DFT results

PBE0-D3(BJ)//ωB97X-D3(BJ) gives the gas-phase protolysis TiCpCl3 + HI → TiCpCl2I + HCl (remark: the same calculation in ωB97M-V missed its lab check on activation energies) a ΔH‡(298 K) relative to separated reactants on the singlet surface of 50.9 kJ mol⁻¹.

PBE0-D3(BJ)//ωB97X-D3(BJ) gives the homogeneous gas-phase protolytic reaction between SiH<sub>2</sub>ClCH<sub>3</sub> and H<sub>2</sub> producing SiH<sub>3</sub>Cl and CH<sub>4</sub> (remark: the same calculation in ωB97M-V missed its lab check on activation energies) a ΔH‡(298 K) relative to separated reactants on the singlet surface of 255.9 kJ mol⁻¹.

r2SCAN-D4//ωB97X-D3(BJ) predicts that the gas-phase reaction Mo(N(CH3)2)4 + C6H5OH → Mo(OC6H5)(N(CH3)2)3 + HN(CH3)2 (second reactant: a molecular model of a phenolic hydroxyl; surface modeled: an oxidised carbon mask, or a resist) (remark: not checked against measurements) has a ΔH‡(298 K) relative to separated reactants on the singlet surface of -23.0 kJ mol⁻¹.

ωB97M-V//ωB97X-D3(BJ) gives the gas-phase proton-transfer reaction WO(OH)2Cl2 + H2O → WO(OH)3Cl + HCl (remark: this method missed its lab check on activation energies; the saddle lies below the separated products) a ΔH‡(298 K) relative to separated reactants on the singlet surface of -1.0 kJ mol⁻¹.

PBE0-D3(BJ)//ωB97X-D3(BJ) gives the gas-phase protolysis Ru(acac)2(CO)2 + H2O2 → Ru(acac)(OOH)(CO)2 + Hacac (Hacac: acetylacetone (enol), acac: acetylacetonate) (remark: the same calculation in ωB97M-V missed its lab check on activation energies; the saddle lies below the separated products; part of the path wasn't followed, so the barrier may be higher) a ΔH‡(298 K) relative to separated reactants on the singlet surface of 20.9 kJ mol⁻¹.

ωB97M-V//ωB97X-D3(BJ) gives the gas-phase ligand exchange SiH3N(CH3)2 + Si(CH3)3(N(CH3)2) → SiH2(N(CH3)2)2 + SiH(CH3)3 (remark: not checked against measurements; part of the path wasn't followed, so the barrier may be higher) a ΔH‡(298 K) relative to separated reactants on the singlet surface of 100.5 kJ mol⁻¹.

PBE0-D3(BJ)//ωB97X-D3(BJ) gives the ligand-exchange pathway from AlH(CH<sub>3</sub>)<sub>2</sub> + GeH<sub>4</sub> to AlH<sub>2</sub>(CH<sub>3</sub>) + GeH<sub>3</sub>CH<sub>3</sub> in the gas phase (remark: not checked against measurements) a ΔH‡(298 K) relative to separated reactants on the singlet surface of 98.0 kJ mol⁻¹.

r2SCAN-D4//ωB97X-D3(BJ) predicts that the homogeneous gas-phase protolytic reaction between InF<sub>3</sub> and PH<sub>3</sub> producing In(PH<sub>2</sub>)F<sub>2</sub> and HF (remark: the same calculation in ωB97M-V missed its lab check on activation energies) has a ΔH‡(298 K) relative to separated reactants on the singlet surface of -11.3 kJ mol⁻¹.